First-principles data

At the DFT-HSE06 level, Ba3O7Sn2 (Cmmm) (biaxially strained by -0.8% in the (100) plane) shows a calculated band gap Eg of 3.52 eV.
According to DFT-HSE06, Cu5Ni4Sn3 (P3m1) (biaxially strained by +0.5% in the (11-20) plane) has a calculated band gap Eg of 0.00 eV.
According to DD-RSH-CAM, CO2 (Pbcn) has a calculated band gap Eg of 12.40 eV.
According to DFT-HSE06, Ga6BAs7 (R3m) has a calculated band gap Eg of 0.65 eV.
At the DFT-r2SCAN level, Cl5Cs2Rh (P4/mmm) shows a calculated band gap Eg of 0.00 eV.
At the DFT-HSE06 level, BeZnSnGeP4 (C2) shows a calculated band gap Eg of 1.73 eV.
At the MS1 level, Al3As3GaN (P3m1) shows a calculated band gap Eg of 0.00 eV.
According to DFT-PBEsol, BiGaO8V2 (P-1) (same cell size and shape as InGaV2O8) has a calculated band gap Eg of 1.32 eV.
According to B1WC, C14H18Br2At2N2 (P-1) has a calculated band gap Eg of 3.48 eV.
According to HSE06@PBE, Zr3N4 (Fd-3m) has a calculated band gap Eg of 1.79 eV. As measured, Zr3N4 (cubic (c-Zr3N4), I-43d) has a band gap of 1.6 eV.
According to GW (G0W0 from PBE), Cd2MgS6Zn3 (P3m1) (under biaxial strain of +2% in the (11-20) plane, other dimensions fixed) has a calculated band gap Eg of 2.31 eV.
According to DFT-PBEsol, Ni2Si3Ti (R3m) has a calculated band gap Eg of 0.00 eV.
At the DFT-PBEsol level, B19 MoRh (biaxially strained by +2% in the (100) plane) shows a calculated band gap Eg of 0.00 eV. Experimentally, unstrained MoRh (phase not stated) has a band gap of 0 eV (a metal, no gap).
At the DFT-HSE06 level, PuRu (Pm-3m) (+2.4% uniaxial deformation along [110]) (remark: doubtful) shows a calculated band gap Eg of 0.00 eV.
According to evGW0@r2SCAN, CdPb5S3Te3 (P3m1) has a calculated band gap Eg of 0.73 eV.
According to DFT-HSE06, AsFrKNa (P-3m1) has a calculated band gap Eg of 0.29 eV.
According to optB88-vdW, C2H4Sb4 (P21/c) (-1% biaxial strain in the (010) plane) has a calculated band gap Eg of 0.00 eV.
According to DFT-r2SCAN, CsPrS2 (R-3m) has a calculated band gap Eg of 0.15 eV.
At the DFT-HSE06 level, Al5CoNiTi4 (Pm) (biaxially strained by -1% in the (010) plane) shows a calculated band gap Eg of 0.00 eV.
At the SCAN0 level, AlGaS2Te (Pmm2) shows a calculated band gap Eg of 4.09 eV.
According to DFT-r2SCAN, Zr3NbAl2C2 (P-3m1) has a calculated band gap Eg of 0.00 eV.
According to DFT (LDA), Co9CuTaW (R3m) has a calculated band gap Eg of 0.00 eV.
According to SOGGA, NiPdSiSr (R3m) has a calculated band gap Eg of 0.00 eV.
According to DFT (LDA), La2Sb2Te3 (R-3m) has a calculated band gap Eg of 0.00 eV.